{"compound": "Ti2MnCo2Sb3", "space_group": "P3m1, No. 156", "method": "r2SCAN meta-GGA", "cell volume per atom [Å3/atom]": 18.4}
{"compound": "TlHgO2Cl", "space_group": "C2/m, No. 12", "method": "HSE06 hybrid DFT", "formation energy [eV per atom]": -0.53}
{"compound": "FeOCl", "space_group": "Pca21", "method": "r2SCAN+rVV10", "magnetic moment [μ_B/atom]": 0.00}
{"compound": "Ni5Sb", "space_group": "C2/m", "method": "DFT (PBEsol)", "formation energy [eV per atom]": -0.09}
{"compound": "PdCrCl6", "space_group": "P2/c, No. 13", "method": "r2SCAN+U+rVV10", "magnetic moment [μ_B/atom]": 0.00}
{"compound": "Cs3Lu2Zn2Cl13", "space_group": "C2, No. 5", "method": "HSE06 hybrid DFT", "calculated E_gap [eV]": 5.69}
{"compound": "K2HgPt2Te4", "space_group": "C2/m, No. 12", "method": "DFT (PBE)", "magnetic moment [μ_B/atom]": 0.00}
{"compound": "Hf2Ir2PbBi", "space_group": "P-4m2", "method": "r2SCAN meta-GGA", "formation energy [eV per atom]": -0.60}
{"compound": "TaW2", "space_group": "Fd-3m, No. 227", "method": "DFT (PBE)", "magnetic moment [μ_B/atom]": 0.00}
{"compound": "Na2CrNbO4", "space_group": "P63/mmc, No. 194", "method": "r2SCAN meta-GGA", "formation energy [eV per atom]": -2.38}
{"compound": "CrO3", "space_group": "P-1, No. 2", "experimental value": "CrO3 (Ama2): optical gap = 2.0 eV", "method": "HSE06 hybrid DFT", "calculated minimum direct band gap [eV]": 1.49}
{"compound": "Mg2Pd4HgBi", "space_group": "P4/mmm", "method": "r2SCAN meta-GGA", "cell volume per atom [Å3/atom]": 17.4}